Compound; Space group; System; Method; Remark; Result
Si (silicon); -; substitutional W dopant, charge q = 0, 2S = 2, n_def = 1×10²⁰ cm⁻³; r2SCAN + T-matrix and Boltzmann transport; "this method missed its lab check; leaves out scattering by the defect's spin or reorientation"; "lattice thermal conductivity reduction at 300 K 67 %; defect contribution to the thermal resistivity at 300 K 12 m K/kW"
bare Mo(110) substrate; -; ordered monolayer of the alkyne C12H5F17 (R-C≡CH → RCC* + ½ H2, R = 1H,1H,2H,2H-perfluorodecyl), molecular coverage 2.38 nm⁻², 1 per periodic cell; rev-vdW-DF2; this kind of calculation missed its lab check; monolayer thickness (top atom of the uncoated surface to top atom of the molecules, excluding H) 11.0 Å
cubic diamond (carbon); -; interstitial F, charge state q = 0, spin S = 1/2; DFT (r2SCAN); -; "shortest F–C interatomic distance 1.29 Å; d(F–C) for the 2nd closest C atom 1.58 Å; 3rd shortest F–C interatomic distance 1.94 Å; 4th to 5th shortest F–C interatomic distance 2.00 Å"
gaseous RhF(CO)3⁺; -; doublet, cation of: tricarbonylfluororhodium; ωB97X-D3(BJ); -; "Hirshfeld charge on Rh 0.63 e; Hirshfeld charge on F -0.30 e; lowest carbonyl ligand Hirshfeld charge q(CO) 0.18 e; highest sum of the C and O Hirshfeld charges within one carbonyl ligand 0.24 e; Hirshfeld N_α − N_β for the Rh atom 0.96; Hirshfeld N_α − N_β for the F atom 0.01"
gaseous SiCl3(OMe); -; name: trichloro(methoxy)silane; ωB97X-D3(BJ); -; "min. Si-Cl distance (centre to ligand) 2.015 Å; max. central atom-ligand distance d(Si-Cl) 2.030 Å; R_Si–O 1.610 Å; narrowest Cl–Si–Cl angle 108 degrees; largest angle subtended at Si by two Cl atoms 110 degrees; Cl-Si-O bond angle (min.) 108 degrees"
gas-phase reaction CoCl2(tmeda) + HF → CoFCl(tmeda) + HCl; -; tmeda: tetramethylethylenediamine; PBE0-D3(BJ); "not checked against measurements; the saddle lies below the separated products; the barrier from the reactants' complex may be much higher"; "one-step activation enthalpy at 298 K relative to the separated reactants 7.5 kJ mol⁻¹; entropic term ΔS‡ of the one-step barrier at 298 K and 1 bar, measured from separated reactants -150 J/(mol K)"
slab model of the orthorhombic Pca21 ZrO2 (011) surface (free-standing, 10 cation layers); -; bulk P ∥ c, clean slab, +/− faces set by P as cut; r2SCAN+rVV10; "not checked against measurements; the film left that phase as it relaxed, and what it became depends on the search"; "effective CN in cation plane 7, counted from the surface toward which the polarization points 6.4; effective CN in cation plane 8, counted from the surface toward which the polarization points 6.3; effective CN in cation plane 9, counted from the surface toward which the polarization points 6.5; effective CN in cation plane 10, counted from the surface toward which the polarization points 5.6"
the aqueous cleavage of the Si-O bond of Si((CH2)3NH2)(OH)2-OSiH3 (a cluster model of a low-k film or a silane's monolayer) by HF2⁻; -; 3 further explicit waters, etchant at 1 mol/L, associative path; LC-ωPBE-D3(BJ)/SMD//B3LYP-D4; "this method missed its lab check; the change with temperature is unreliable"; log10 k (Eyring, per bond, k in s⁻¹, 80 °C, 1 M etchant) 3.6
gaseous Rh(OMe); -; name: methoxorhodium; ωB97M-V//ωB97X-D3(BJ); the singlet is spin-contaminated, so the true gap may differ much; electronic energy of the singlet state with respect to the triplet state 0.21 eV
amorphous Al2O3 with 7.2 OH per nm²; -; "reaction O-H* + MoOCl4 → O-MoOCl3* + HCl at a full inhibitor layer of (dimethylamino)trimethylsilane (bound by SiMe3(NMe2) + H* → SiC3H9* + C2H7N; 2.7 per nm²), 1.11 nm² cell"; rev-vdW-DF2//r2SCAN+rVV10; "not checked against measurements; one patch of a glass that a learned potential made; the slab has a lower form"; "apparent activation energy relative to the separated reactants 0.77 eV; reaction barrier from the adsorbed state 1.39 eV; shift of the transition-state energy by the inhibitor, inhibited less uninhibited surface, each at its best site 1.76 eV; ΔE, separated reactants → adsorbed products 0.59 eV; energy of the separated products relative to the separated reactants 0.53 eV"
near-interface regular oxygen atom, a-HfO2 on a-InGaZn4O7; -; 2.0 Å into the amorphous InGaZn4O7 from interface 2, total charge +1, reaction: O-H → H on another O, sought towards the channel's middle; DFT (r2SCAN); "one path at one site in one model; not checked against measurements"; activation energy of the reverse reaction 1.19 eV
amorphous 1:3:2 indium-gallium-zinc oxide; -; "Zn atom (bonded to 5 O; 3.61 Å from the defect) at an O vacancy (charge +2; the missing O was bonded to 2 Ga and 1 Zn; nearest metals Ga at 2.3 Å, Zn at 2.7 Å, Ga at 3.2 Å, Ga at 3.4 Å and Zn at 3.5 Å)"; DFT (r2SCAN); "not checked against measurements; a learned potential made the glass; without the cell's charged background, about 0.2 eV higher per unit of positive charge; with the core hole its sign may differ"; "initial-state contribution to the Zn 1s binding energy shift from the average over Zn atoms in the defect-free film -0.22 eV; change in the atom's initial-state Zn 1s binding energy on introducing the defect -0.05 eV"
ionizing collision of an electron with a free WCl molecule yielding W + Cl⁺ + 2e; -; -; CCSD(T)//ωB97X-D3(BJ); "not checked against measurements; a ground state's spin is unsure"; 0 K thermochemical threshold energy 17.04 eV
CH2NC adsorbed on Ir(111); -; -; optB88-vdW//rev-vdW-DF2; the same calculation in rev-vdW-DF2 missed its lab check; ΔE_f (vs. CH4(g), NH3(g), H2(g)) 2.71 eV
adsorbate-free Ru(0001); -; "F atom (in F3W; bonded to W, and to Ru of the surface; one of 2 alike) of the adsorbed product of the step WF4* → WF3* + F* (earlier: WF6 dissociates at its bond to F, then the fragment gives F to the face), 0.99 nm⁻² coverage"; r2SCAN ΔSCF on r2SCAN+rVV10 geometries; "its lab check passed, but had no case like this; the product may have lower forms"; F 1s XPS peak position on a Fermi-referenced binding-energy scale calibrated with one measured line 684.11 eV
gaseous OsOF⁺; -; singlet, cation of: fluorooxoosmium; r2SCAN-D4//ωB97X-D3(BJ); a ground state's spin is unsure; electronic energy of the triplet state with respect to the singlet state -0.13 eV
4H-SiC(0001) that is otherwise covered with H; -; reaction CH3Cl(g) → CH3* + Cl* (dissociative adsorption) at two neighbouring top atoms (bare Si and bare Si), lateral cell area of 0.98 nm²; r2SCAN+rVV10; -; zero-point vibrational energy (ZPVE) correction to the barrier height, measured from the adsorbed state -0.06 eV
amorphous InGaZnO4 (cooled at 270 K/ps); -; "O atom (bonded to 2 In and 1 Zn; 3.66 Å from the defect) at an O vacancy holding one H (charge -1; as H on metal; the missing O was bonded to 2 In and 1 Ga; nearest metals Zn at 1.5 Å, In at 1.9 Å, Zn at 2.1 Å, Zn at 2.6 Å and Ga at 3.0 Å)"; DFT (r2SCAN); "such values missed their lab check; a learned potential made the glass; metals trap two of the electrons, and in HSE06 such forms are almost never as stable as charge +1; includes a lasting rearrangement of the glass"; "¹⁷O quadrupolar coupling constant C_Q 4.99 MHz; EFG asymmetry parameter η 0.48"
gas-phase dissociative ionization e⁻ + TiCp(OH)3 → TiCp(OH)2⁺ + OH + 2 e⁻; -; -; B2GP-PLYP-D3(BJ)//ωB97X-D3(BJ); not checked against measurements; 0 K thermochemical threshold energy 10.69 eV
c-indium(III) oxide; -; interstitial Fe diffusion, path: the lowest for long-range travel, charge +3; DFT (r2SCAN); "a rival form or path lies close; the supercell may bias an open shell's anisotropy; not checked against measurements"; "migration energy E_m at ΔV/V_0 = -1.5% (hydrostatic) 1.141 eV; migration energy E_m at ΔV/V_0 = +1.5% (hydrostatic) 0.946 eV; E_m under [110] uniaxial stress at -1% strain (most favourable orientation) 1.017 eV; E_m under [110] uniaxial stress at +1% strain (most favourable orientation) 0.984 eV"
Ge (germanium); -; substitutional Co dopant, using elemental reference phases for the atomic chemical potentials; r2SCAN with HSE06 band edges; "an unsure finite-size correction; not checked against measurements"; "defect formation energy E^f for a mid-gap Fermi level 1.38 eV; stable charge state q at midgap E_F -1 e"
CH3C(O)CHO* → CH3C(CH)O* + O* on Cu(111); -; -; harmonic transition-state theory on RPBE//rev-vdW-DF2; the reactant is unbound in this method, so this means little; "log10 of the rate constant of the forward reaction in s⁻¹ at 200 °C -1.1; log10 of the rate constant of the forward reaction in s⁻¹ at 300 °C 1.4; log10 of the rate constant of the forward reaction in s⁻¹ at 400 °C 3.2"
fluorite-type cobalt disilicide; Fm-3m, #225; vanadium replacing Co; DFT (r2SCAN); not checked against measurements; "lowest principal value of the force dipole tensor (positive when it dilates the crystal) -0.4 eV; middle principal value of the elastic dipole tensor P_ij (positive = expands the crystal) 13.7 eV; largest principal value of the elastic dipole tensor (positive for lattice expansion) 13.7 eV"
hexagonal lanthana; -; Mn replacing La, spin-polarized, total moment 3 μB at charge state +1 and 4 μB at charge state 0, not the lowest-energy structure but a metastable one at charge state +1; DFT (r2SCAN); "one charge is never the lowest (negative U); may be a broken-symmetry spin state; such values missed their lab check"; ΔE_rel at q = 0, initial geometry q = +1 1.74 eV